- Y2HfTiO7 (Cm): PBE mh* (harmonic average over directions) 1.591 m0
- KSbO2 (R-3m): rev-vdW-DF2 (remark: doubtful: the gap is so narrow that the bands may be inverted) mh* (harmonic average over directions) 2.086 m0
- GeSiN2O (P21): r2SCAN (remark: doubtful) mh* (harmonic average over directions) 1.992 m0
- ScCu2InO4 (C2/m), +2% uniaxial strain along [001]: PBEsol (remark: doubtful) mh* (harmonic average over directions) 3.682 m0
- vacancy-ordered double perovskite cesium hexachlorotitanate: PW91 (remark: doubtful) mh* (harmonic average over directions) 2.558 m0
- GeSe, sheet, +1.5% biaxial strain in its plane: r2SCAN mh* (harmonic average over directions) 0.243 m0
- CdZnSe2 (P-3m1), on the lattice of CdZnTe2: optB88-vdW mh* (harmonic average over directions) 1.631 m0
- TaNbO5 (P2/m), -0.5% biaxial strain in the (100) plane: PBEsol (remark: doubtful) mh* (harmonic average over directions) 4.913 m0
- clinopyroxene MgGeO3 (C2/c), at 3 GPa: rev-vdW-DF2 mh* (harmonic average over directions) 2.071 m0
- SnF2Br2 (Cmmm), +2.4% biaxial strain in the (010) plane: LDA (remark: doubtful) mh* (harmonic average over directions) 1.793 m0
- Pb2MgSe2Te (P-3m1): LDA mh* (harmonic average over directions) 0.216 m0
- K2Pb2Se5 (C2/c): LDA (remark: doubtful) mh* (harmonic average over directions) 0.739 m0